Computed values

the gas-phase reaction Ge(NiPr2)4 → Ge(NHiPr)(NiPr2)3 + propene; transition-state theory on ωB97M(2)//PBE0-D3(BJ) (remark: not checked against measurements); log10(k∞/s⁻¹) at 200 °C: -16.6; log10(k∞/s⁻¹) at 300 °C: -11.4; log10(k∞/s⁻¹) at 400 °C: -7.8
the gas-phase reaction V(NiPr2)4 → VH(NiPr2)3 + iPrN=CMe2; transition-state theory on PBE0-D3(BJ) (remark: not checked against measurements); log10(k∞/s⁻¹) at 200 °C: -9.7; log10(k∞/s⁻¹) at 300 °C: -5.7; log10(k∞/s⁻¹) at 400 °C: -2.9